Formula, Symmetry, System, Method, Remark, Result
gaseous MoCp2F2⁺, -, "doublet, cation of: bis(cyclopentadienyl)difluoromolybdenum", ωB97X-D3(BJ), -, shortest Mo–C bond length (central atom to ligand) 2.287 Å; maximum Mo–C distance (central atom to ligand) 2.366 Å; centre-to-ligand Mo–F distance 1.909 Å; Cnt–Mo–Cnt angle (Cnt = cyclopentadienyl centroid) 135 deg; minimum cyclopentadienyl–molybdenum–fluorine angle 106 deg; largest cyclopentadienyl–Mo–F angle 107 deg
amorphous In-Ga-Zn oxide (In:Ga:Zn = 1:2:1), -, "O atom (bonded to 1 In and 3 Ga at 1.87 to 2.18 Å), defect-free, quenched sample 2", DFT (r2SCAN), such values missed their lab check; a learned potential made the glass, ¹⁷O C_Q -3.22 MHz; quadrupolar asymmetry parameter ηQ 0.24
reaction Al(EtCp)I* → Al(EtCp)* + I* on Al/Co-terminated CoAl(110), -, -, optB88-vdW//rev-vdW-DF2, this method puts whole depositions too far uphill, "reaction energy relative to isolated adsorbed species, without coadsorbate interactions -0.53 eV"
clean (0001) face of Al2O3 in the alpha phase, -, "surface O atom (bonded to 3 Al, and to Hf of the adsorbate; 0.2 Å below the adsorbate-free surface's top heavy atom; one of 2 alike) beside the adsorbed product of the step HfCl3* → HfCl2* + Cl* (earlier: HfCl4 dissociates at its bond to Cl), adsorbate coverage of 0.73 per nm²", PBEsol ΔSCF on r2SCAN+rVV10 geometries, "its lab check passed, but had no case like this; the product may have lower forms", O 1s core-electron binding energy (CEBE) from the adsorbate-free substrate's vacuum level on a scale anchored to one measured line 536.42 eV; EB(O 1s) − EB(substrate O 1s) 0.96 eV
second transition state of Si-O bond breaking during aqueous etching of SiO2 with H3PO4 (modeled by the Si(OH)3-OSi(OH)3 cluster), -, "3 further explicit waters, etchant at 1 mol/L, associative path; at this point: H transfer", ωB97M-V/SMD//B3LYP-D4, -, bond order (Wiberg) of the Si–O linkage to the departing fragment 0.42; IAO charge on the central Si atom 1.88 e; IAO atomic charge on the departing O atom -0.91 e
gas-phase abstraction reaction of H atoms with SiCl4 to give SiCl3 and HCl, -, -, PBE0-D3(BJ)//ωB97X-D3(BJ), the same calculation in ωB97M-V missed its lab check on activation energies, "enthalpy of activation at 298 K (doublet pathway, from separated reactants) 61.0 kJ/mol"
"La-doped ZnO (P63mc, 2.78% of Zn sites substituted, 1.2×10²¹ cm⁻³)", -, "without spin-orbit coupling, periodic arrangement of neutral dopant atoms, undoped bulk r2SCAN cell dimensions", LAK on r2SCAN geometries, the same calculation in HSE06 missed its lab check, calculated ΔEg on doping (host-like band edges) 0.071 eV
non-crystalline HfO2 with 6.7 surface OH groups per square nanometer, -, "tetrakis(ethylmethylamido)hafnium adsorbed on a full inhibitor layer of acetylacetone (enol) (bound by Hacac + OH* → C5H7O2* + H2O; 3.3 per nm²), in-plane cell area 1.19 nm²", transition-state theory on ωB97M-V//r2SCAN+rVV10, not checked against measurements; crowded by its periodic images; one patch of a glass that a learned potential made; with estimated vibrations, common logarithm of k_des in s⁻¹ for the molecularly adsorbed species leaving intact at 150 °C 11.4
amorphous ternary oxide containing gallium and zinc in a mole ratio of 1 to 2, -, "Zn atom (neighbours O at 1.87, 1.93, 2.04 and 2.14 Å; nearest metal Ga at 2.83 Å; 2.54 Å from the defect) at an O vacancy (charge +2; the missing O was bonded to 1 Ga and 2 Zn; nearest metals Zn at 2.1 Å, Ga at 2.5 Å, Zn at 2.5 Å, Ga at 2.6 Å and Ga at 3.7 Å)", HSE06 on r2SCAN geometries, such values missed their lab check; a learned potential made the glass, ⁶⁷Zn C_Q 28.6 MHz; quadrupolar asymmetry parameter ηQ 0.86
4H-SiC, #186, "nitrogen interstitial paired with substitutional arsenic on the silicon site, 4H polytype, charge +1, spin 1/2, on the quasi-cubic site of Si, about C1 symmetry, nucleus: As with 4 C at 1.84 to 1.92 Å, part of the defect, 1.84 Å from the atom with the most spin", PBEsol on HSE06 geometries, the isotropic part lacks core polarization; in a test radical the isotropic part was over 25% off the all-electron value, isotropic part of the ⁷⁵As hyperfine interaction -58.6 MHz; axial hyperfine interaction parameter b for ⁷⁵As (where A∥ = a + 2b) -4.42 MHz
trigonal Te, P3121, interstitial F, r2SCAN+rVV10, -, fluorine Bader net charge at a total defect charge of +1 -0.76 e; fluorine Bader net charge at a total defect charge of -1 -0.80 e
TaSi2, #180, "unsupported Ø 0.48 nm nanowire with [2-1-10] axial orientation, made, 6 atoms per unit cell, composition Ta2Si4", PBEsol on rescaled r2SCAN geometries, partly reconstructed from the ideal cut, Fermi-level density of states D(EF) after broadening (EF lying in the energy gap) 0.359 states/(eV atom)
bare C54-TiSi2(001), -, "reaction Ru(cymene)(chd) → Ru(cymene)* + chd* (with further changes of bonds; Ru(cymene)(chd) = (1,3-cyclohexadiene)(p-cymene)ruthenium), 1.57 nm² cell", optB88-vdW//r2SCAN+rVV10, r2SCAN+rVV10 missed its lab check on barriers; a higher saddle may lie on the way; the adsorbed molecule has a nearly broken bond; the slab has a lower form, activation energy Ea referenced to the adsorbed state 0.45 eV
reaction CpH* → (Cp)* + H* on Si-terminated hexagonal MoSi2(10-11), -, -, r2SCAN+rVV10//rev-vdW-DF2, not checked against measurements, "reaction energy relative to isolated adsorbed species, without coadsorbate interactions 0.23 eV"
α-cristobalite SiO2(101) with 4.9 Q³ silanols/nm², -, "Si atom (in H4NSi; bonded to 2 H and N, and to O of the surface) of the adsorbed product of the step O-SiH2(NEt2)* + NH3 → O-SiH2(NH2)* + HNEt2 (earlier: SiH2(NEt2)2 binds at O-H and loses NEt2 as HNEt2), adsorbate coverage of 0.61 per nm²", PBEsol ΔSCF on r2SCAN+rVV10 geometries, "its lab check passed, but had no case like this; the product may have lower forms", Si 2p3/2 core-electron binding energy (CEBE) from the adsorbate-free substrate's vacuum level on a scale anchored to one measured line 107.57 eV; EB(Si 2p3/2) − EB(substrate Si 2p3/2) -0.83 eV
clean Si(001)-2×1, -, "reaction Ge2H6(g) → Ge2H5* + H* (dissociative adsorption) at neighbouring atoms of two dimers in one row (bare Si and bare Si), 2.36 nm² cell", transition-state theory on rev-vdW-DF2//r2SCAN+rVV10, r2SCAN+rVV10 missed its lab check on barriers, "lg(k/s⁻¹), adsorbed state → TS, at 800 °C 11.1; lg(k/s⁻¹), adsorbed state → TS, at 1000 °C 11.2"